Simulation summary

* tetragonal P42/nmc HfO2 with Gd substituting 12.5% of the cation sites and charge-compensating vacancies on 3.12% of the O sites, +2% biaxial strain relative to the polar phase's (111) plane, lowest-energy orientation for this phase, one Hf28Gd4O62 SQS cell: DFT-LDA (remark: not checked against measurements; the tetragonal cell is distorted, and is tetragonal only on average) average high-frequency dielectric constant ε∞ 5.05
* tetragonal (P42/nmc) Hf0.75Zr0.25O2 with uncompensated vacancies on 1.56% of the O sites, stress-free, one quasi-random Hf24Zr8O63 cell: r²SCAN (remark: not checked against measurements) average high-frequency dielectric constant ε∞ 4.99
* strontium-doped ZrO2, monoclinic P21/c polymorph, 9.38% cation-site substitution, 4.69% of O sites vacant as compensation, fully relaxed Zr29Sr3O61 supercell, one special quasi-random structure: DFT-LDA (remark: not checked against measurements) average high-frequency dielectric constant ε∞ 5.06
* tetragonal P42/nmc Hf0.5Zr0.5O2 with Fe substituting 6.25% of the cation sites and charge-compensating vacancies on 1.56% of the O sites, fully relaxed Hf15Zr15Fe2O63 supercell, one special quasi-random structure: r2SCAN+rVV10 (remark: not checked against measurements; the cell is held, and may deform if free) average high-frequency dielectric constant ε∞ 4.98
* nickel-doped HfO2, monoclinic P21/c polymorph, 9.38% cation-site substitution, 4.69% of O sites vacant as compensation, fully relaxed Hf29Ni3O61 supercell, one special quasi-random structure: HSE (remark: not checked against measurements; an electronic state is unsure) average high-frequency dielectric constant ε∞ 4.17
* tetragonal P42/nmc Hf0.5Zr0.5O2 with B substituting 6.25% of the cation sites and charge-compensating vacancies on 1.56% of the O sites, fully relaxed Hf15Zr15B2O63 supercell, one special quasi-random structure: r2SCAN+rVV10 (remark: not checked against measurements; the tetragonal cell is distorted, and is tetragonal only on average) average high-frequency dielectric constant ε∞ 4.77
* 25 cat.% Zr-doped tetragonal HfO2 (P42/nmc), dopants filling adjacent cation planes in turn normal to the polar-phase c axis, Hf24Zr8O64 supercell, zero stress: DFT-LDA (remark: not checked against measurements) average high-frequency dielectric constant ε∞ 5.32
* gallium-doped HfO2, monoclinic P21/c polymorph, 18.8% cation-site substitution, 4.69% of O sites vacant as compensation, fully relaxed Hf26Ga6O61 supercell, one special quasi-random structure: HSE (remark: not checked against measurements) average high-frequency dielectric constant ε∞ 4.10
* tetragonal (P42/nmc) HfO2 co-doped with 3.12 at.% Y and 3.12 at.% Nb (cation basis), fully relaxed Hf30YNbO64 supercell, one special quasi-random structure: HSE (remark: not checked against measurements) average high-frequency dielectric constant ε∞ 4.47
* polar Pca2₁ phase of ZrO2 with 3.12 cat.% C, fully relaxed Zr31CO64 supercell, one special quasi-random structure: r²SCAN (remark: not checked against measurements) average high-frequency dielectric constant ε∞ 4.95
* tetragonal P42/nmc ZrO2 with Cd substituting 9.38% of the cation sites and charge-compensating vacancies on 4.69% of the O sites, fully relaxed Zr29Cd3O61 supercell, one special quasi-random structure: HSE (remark: not checked against measurements; the tetragonal cell is distorted, and is tetragonal only on average) average high-frequency dielectric constant ε∞ 4.64
* P21/c Hf0.5Zr0.5O2 co-doped with 6.25% Y and 6.25% Ga on the cation sublattice, charge-compensated by vacancies on 3.12% of O sites, fully relaxed Hf14Zr14Y2Ga2O62 supercell, one special quasi-random structure: GGA-PBEsol (remark: not checked against measurements) average high-frequency dielectric constant ε∞ 4.97